{"formula": "tetragonal LaTi2B2", "sg": "No. 139", "xc": "MACE-MPA-0 (machine-learned potential)", "formation energy from the elements [eV per atom]": -0.2}
{"formula": "Pd2AuCuSn4", "sg": "P-3m1", "xc": "r²SCAN", "formation energy from the elements [eV per atom]": -0.3}
{"formula": "Ca3Al3Sn2NbO14", "sg": "P321", "xc": "optB88-vdW", "remark": "doubtful: it includes the strain energy of another functional's geometry", "formation energy from the elements [eV per atom]": -2.8}
{"formula": "tetragonal TaNiCo2", "sg": "No. 123", "xc": "PBEsol", "formation energy from the elements [eV per atom]": -0.3}
{"formula": "V2Al", "sg": "I4/mcm", "xc": "RPA@r2SCAN", "remark": "doubtful: it includes the strain energy of another functional's geometry", "formation energy from the elements [eV per atom]": 0.0}
{"formula": "hexagonal Ti2AlRuN4", "sg": "No. 187", "xc": "RPA@r2SCAN", "formation energy from the elements [eV per atom]": -0.7}
{"formula": "hexagonal Mg2Ga", "sg": "No. 190", "xc": "SevenNet-0 (machine-learned potential)", "formation energy from the elements [eV per atom]": -0.1, "experiment": "formation enthalpy -35.1 kJ/mol (referred to solid Mg and solid Ga)"}
{"formula": "orthorhombic CoAg3Ti3Al", "sg": "No. 21", "xc": "PBEsol", "formation energy from the elements [eV per atom]": 0.0}